Calculations on gaseous AlH2(NCO) (name: dihydrido(isocyanato)aluminium) with binary-encounter-Bethe (BEB) theory on Hartree-Fock orbitals with an ωB97M-V threshold (remark: not checked against measurements) yield an electron-impact ionization rate coefficient (Maxwellian electrons, kT = 2 eV) of 1.2e-16 m³/s, an electron-impact ionization rate coefficient (Maxwellian electrons, kT = 3 eV) of 1.2e-15 m³/s, an electron-impact ionization rate coefficient (Maxwellian electrons, kT = 5 eV) of 8.5e-15 m³/s and an electron-impact ionization rate coefficient (Maxwellian electrons, kT = 10 eV) of 4.8e-14 m³/s.

With binary-encounter-Bethe (BEB) theory on Hartree-Fock orbitals with an ωB97M-V threshold, we obtain for gaseous Ta(CF3)Cl4 (name: tetrachloro(trifluoromethyl)tantalum) (remark: not checked against measurements; Hartree-Fock's electronic state may differ from DFT's) an electron-impact ionization rate coefficient (Maxwellian electrons, kT = 2 eV) of 1.5e-16 m³/s, an electron-impact ionization rate coefficient (Maxwellian electrons, kT = 3 eV) of 1.8e-15 m³/s, an electron-impact ionization rate coefficient (Maxwellian electrons, kT = 5 eV) of 1.6e-14 m³/s and an electron-impact ionization rate coefficient (Maxwellian electrons, kT = 10 eV) of 1e-13 m³/s.

Calculations on gaseous GaF3(PMe3) (name: trifluoro(trimethylphosphine)gallium) with binary-encounter-Bethe (BEB) theory on Hartree-Fock orbitals with an ωB97M-V threshold (remark: not checked against measurements) yield an electron-impact ionization rate coefficient (Maxwellian electrons, kT = 2 eV) of 1.1e-16 m³/s, an electron-impact ionization rate coefficient (Maxwellian electrons, kT = 3 eV) of 1.2e-15 m³/s, an electron-impact ionization rate coefficient (Maxwellian electrons, kT = 5 eV) of 1.1e-14 m³/s and an electron-impact ionization rate coefficient (Maxwellian electrons, kT = 10 eV) of 7.8e-14 m³/s.

With binary-encounter-Bethe (BEB) theory on Hartree-Fock orbitals with an ωB97M-V threshold, we obtain for gaseous SnCl (name: tin monochloride) (remark: not checked against measurements) an electron-impact ionization rate coefficient (Maxwellian electrons, kT = 2 eV) of 8.2e-16 m³/s, an electron-impact ionization rate coefficient (Maxwellian electrons, kT = 3 eV) of 4.3e-15 m³/s, an electron-impact ionization rate coefficient (Maxwellian electrons, kT = 5 eV) of 2e-14 m³/s and an electron-impact ionization rate coefficient (Maxwellian electrons, kT = 10 eV) of 7.6e-14 m³/s.